[RPBE] SeSn3 (121) (space group Pmm2, no. 25): specific surface energy = 0.23 J m-2
[r2SCAN] Al47Sc16Si (101) (space group I4/mmm, no. 139): specific surface energy = 1.30 J m-2
[r2SCAN] NbO24P6SbSn2 (01-12) (space group R3, no. 146) (remark: may be polar): specific surface energy = 1.06 J m-2
[r2SCAN+rVV10] AsBe2P3Sn2 (10-1) (space group C2, no. 5): specific surface energy = 1.12 J m-2
[r2SCAN] La2ZrO5 (space group Pnma), (110) surface: specific surface energy = 0.94 J m-2
[r2SCAN] Zn16HfTi7O32 (space group C2/m), (001) surface: specific surface energy = 1.16 J m-2
[r2SCAN+rVV10] GeK2Te4Zn (100) (space group I-42m, no. 121): specific surface energy = 0.33 J m-2
[r2SCAN+rVV10] GaSb15Br48 (space group Cm), (31-1) surface: specific surface energy = 0.16 J m-2
[r2SCAN+rVV10] hcp Sc (space group P63/mmc), (0001) surface: specific surface energy = 1.51 J m-2
[r2SCAN] In3MgTm5 (10-12) (space group P6_3/mcm, no. 193): specific surface energy = 1.21 J m-2
[r2SCAN] Cu2GeS3SeZn (001) (space group Cm, no. 8): specific surface energy = 0.46 J m-2
[r2SCAN] Te8V5 (31-2) (space group C2/m, no. 12): specific surface energy = 0.51 J m-2